Computed values

One CH4 molecule in organosilicate glass (SiCOH) in porous form (methyl:Si = 2:3, cell formula Si₂₇C₁₈O₄₅H₅₄) (at one cell's bottleneck, centred 2.39 Å from the nearest atom of the undisturbed glass, closest contact H to O 2.29 Å) was studied in PBE0-D3(BJ) on r2SCAN+rVV10 geometries (remark: not checked against measurements; the glass is a bond-switching model; a lower path may be missing; the top is approximate, as no saddle converged), where its permeation barrier (highest point on the lowest-barrier path through the glass, relative to the free gas) equals -0.16 eV and its overall diffusion barrier along the optimal minimum-energy path (MEP) through the glass, referenced to the lowest-energy site equals 0.11 eV.
Within rev-vdW-DF2 on r2SCAN+rVV10 geometries, one HF molecule in densified vitreous SiO₂ (at one cell's bottleneck, in a ring of 10 Si and 10 O atoms, centred 2.1 Å from the nearest atom of the undisturbed glass, closest contact H to O 1.61 Å) (remark: not checked against measurements; the glass is a bond-switching model) is found to have a permeation barrier (highest point on the lowest-barrier path through the glass, relative to the free gas) of 0.45 eV and an overall diffusion barrier along the optimal minimum-energy path (MEP) through the glass, referenced to the lowest-energy site of 0.90 eV.